{"formula": "Ti2GeC MAX phase", "sg": "P6_3/mmc", "xc": "r²SCAN+SOC", "electronic DOS in a window of about ±0.2 eV centered on the Fermi energy [states/eV per atom]": 0.386}
{"formula": "MoPt2-type VPt2", "sg": "Immm", "xc": "r²SCAN", "electronic DOS in a window of about ±0.2 eV centered on the Fermi energy [states/eV per atom]": 0.652, "average v_F [10⁵ m/s]": 4.886}
{"formula": "Fe3PbSn2", "sg": "P6/mmm", "xc": "WC", "remark": "not the ground state", "electronic DOS in a window of about ±0.2 eV centered on the Fermi energy [states/eV per atom]": 0.733, "spin polarization near the Fermi level [%]": -19.16, "maximum site-projected spin moment [Bohr magnetons]": 2.212}
{"formula": "ZrAuZn4", "sg": "P6/mmm", "xc": "WC", "electronic DOS in a window of about ±0.2 eV centered on the Fermi energy [states/eV per atom]": 0.406}
{"formula": "LuGeBi", "sg": "Cmcm", "xc": "WC", "electronic DOS in a window of about ±0.2 eV centered on the Fermi energy [states/eV per atom]": 0.388}
{"formula": "CsNaSn2Sb2", "sg": "P-3m1", "xc": "PBEsol+SOC", "electronic DOS in a window of about ±0.2 eV centered on the Fermi energy [states/eV per atom]": 0.465}
{"formula": "Zr3Ga", "sg": "Pm-3n", "xc": "HSE06", "electronic DOS in a window of about ±0.2 eV centered on the Fermi energy [states/eV per atom]": 0.796}
{"formula": "TiVW6", "sg": "P4/mmm", "xc": "LDA (VWN)", "remark": "doubtful: the average over energy may be far from the value at the Fermi level itself, and can even change the other way", "electronic DOS in a window of about ±0.2 eV centered on the Fermi energy [states/eV per atom]": 0.546}
{"formula": "TiTaNbIr", "sg": "F-43m", "case": "-0.5% biaxial strain in the (001) plane", "xc": "WC", "electronic DOS in a window of about ±0.2 eV centered on the Fermi energy [states/eV per atom]": 0.739, "average v_F [10⁵ m/s]": 3.692, "energy relative to the unstrained structure [meV/atom]": 0.924, "average in-plane stress (σ_xx + σ_yy)/2 (tensile > 0) [GPa]": -1.951}
{"formula": "Hf3MoN4", "sg": "Pmm2", "xc": "rev-vdW-DF2", "electronic DOS in a window of about ±0.2 eV centered on the Fermi energy [states/eV per atom]": 0.390}
{"formula": "NbZrN", "sg": "P4/nmm", "xc": "r²SCAN", "electronic DOS in a window of about ±0.2 eV centered on the Fermi energy [states/eV per atom]": 0.558, "Drude plasma energy ħω_p averaged over directions [eV]": 4.949, "intraband plasma frequency ω_p (E ∥ ab) [eV]": 5.861, "ρ_0λ averaged over transport directions [10⁻¹⁶ Ω m²]": 11.69, "product of resistivity and electron mean free path in the ab plane [10⁻¹⁶ Ω m²]": 8.630}
{"formula": "hafnium(IV) telluride (HfTe2)", "sg": "P6_3mc", "xc": "LDA", "electronic DOS in a window of about ±0.2 eV centered on the Fermi energy [states/eV per atom]": 0.334}
{"formula": "Ca3InO", "sg": "Pm-3m", "xc": "r²SCAN", "electronic DOS in a window of about ±0.2 eV centered on the Fermi energy [states/eV per atom]": 0.651}
{"formula": "WZnAl2", "sg": "I-4m2", "xc": "PBEsol", "electronic DOS in a window of about ±0.2 eV centered on the Fermi energy [states/eV per atom]": 0.142, "Hill-averaged shear modulus G_H [GPa]": 109.9, "VRH-averaged elastic modulus E [GPa]": 267.9, "second-order elastic constant C11 [GPa]": 273.7, "second-order elastic constant C12 [GPa]": 136.3, "second-order elastic constant C13 [GPa]": 75.51}
{"formula": "Be2ScWS3O3", "sg": "P1", "xc": "r²SCAN+D3(BJ)-ATM", "remark": "doubtful: a missing or small moment may come from starting with too little spin, or none", "electronic DOS in a window of about ±0.2 eV centered on the Fermi energy [states/eV per atom]": 0.416}
{"formula": "BaRuN", "sg": "P4_2/mmc", "xc": "r²SCAN", "electronic DOS in a window of about ±0.2 eV centered on the Fermi energy [states/eV per atom]": 0.418}
{"formula": "Ag3Pt4Zn", "sg": "I4/mmm", "case": "same cell size and shape as Mg3Pt4Zn", "xc": "HSE12s", "electronic DOS in a window of about ±0.2 eV centered on the Fermi energy [states/eV per atom]": 0.275}
{"formula": "W3V", "sg": "Cmcm", "case": "on the lattice of Nb3V", "xc": "vdW-DF-C09", "electronic DOS in a window of about ±0.2 eV centered on the Fermi energy [states/eV per atom]": 0.430}
{"formula": "InGaAsSb", "sg": "P4mm", "case": "+1.5% (001) biaxial strain, out-of-plane dimension fixed", "xc": "LDA", "electronic DOS in a window of about ±0.2 eV centered on the Fermi energy [states/eV per atom]": 0.381, "average v_F [10⁵ m/s]": 7.851, "energy relative to the unstrained structure [meV/atom]": 4.258, "average in-plane stress (σ_xx + σ_yy)/2 (tensile > 0) [GPa]": 1.773}
{"formula": "BaSrCa2Li", "sg": "P4/mmm", "xc": "r²SCAN+SOC", "electronic DOS in a window of about ±0.2 eV centered on the Fermi energy [states/eV per atom]": 1.291}
{"formula": "ikunolite (Bi4S3)", "sg": "R-3m", "xc": "r²SCAN", "electronic DOS in a window of about ±0.2 eV centered on the Fermi energy [states/eV per atom]": 0.149}
{"formula": "Ca2MgGa3", "sg": "R-3m", "xc": "PBEsol", "electronic DOS in a window of about ±0.2 eV centered on the Fermi energy [states/eV per atom]": 0.465, "Drude plasma energy ħω_p averaged over directions [eV]": 6.131, "intraband plasma frequency ω_p (E ∥ ab) [eV]": 6.748, "free-carrier plasma energy in the c direction [eV]": 4.656, "ρ_0λ averaged over transport directions [10⁻¹⁶ Ω m²]": 11.32, "product of resistivity and electron mean free path in the ab plane [10⁻¹⁶ Ω m²]": 9.969}
{"formula": "Ta2NiIrPt2Zn2", "sg": "C222", "case": "+1.6% biaxial strain in the (001) plane", "xc": "HSE06", "electronic DOS in a window of about ±0.2 eV centered on the Fermi energy [states/eV per atom]": 0.422, "energy relative to the unstrained structure [meV/atom]": 8.515, "average in-plane stress (σ_xx + σ_yy)/2 (tensile > 0) [GPa]": 6.206}
{"formula": "ZrAgAu4", "sg": "F-43m", "xc": "HSE06", "electronic DOS in a window of about ±0.2 eV centered on the Fermi energy [states/eV per atom]": 0.518}
{"formula": "GeSiC", "sg": "Cm", "xc": "rev-vdW-DF2", "electronic DOS in a window of about ±0.2 eV centered on the Fermi energy [states/eV per atom]": 0.124}
{"formula": "MgPd2Al", "sg": "Fm-3m", "xc": "r²SCAN-L", "electronic DOS in a window of about ±0.2 eV centered on the Fermi energy [states/eV per atom]": 0.379}
{"formula": "Y2ZrInN", "sg": "P4/mmm", "xc": "r²SCAN+SOC", "electronic DOS in a window of about ±0.2 eV centered on the Fermi energy [states/eV per atom]": 0.589}
{"formula": "WGaAl2", "sg": "I4/mmm", "xc": "LDA", "electronic DOS in a window of about ±0.2 eV centered on the Fermi energy [states/eV per atom]": 0.642, "average v_F [10⁵ m/s]": 3.802}
{"formula": "Mg4AuTl", "sg": "I422", "xc": "HSE06", "electronic DOS in a window of about ±0.2 eV centered on the Fermi energy [states/eV per atom]": 0.301}
{"formula": "HgSnBiSb", "sg": "I212121", "xc": "r²SCAN", "electronic DOS in a window of about ±0.2 eV centered on the Fermi energy [states/eV per atom]": 0.073}
{"formula": "Ru5Ir", "sg": "P-62m", "xc": "PBEsol", "remark": "doubtful", "electronic DOS in a window of about ±0.2 eV centered on the Fermi energy [states/eV per atom]": 0.750}
{"formula": "TaTiMo2Si4", "sg": "Pm", "xc": "TM", "electronic DOS in a window of about ±0.2 eV centered on the Fermi energy [states/eV per atom]": 0.483}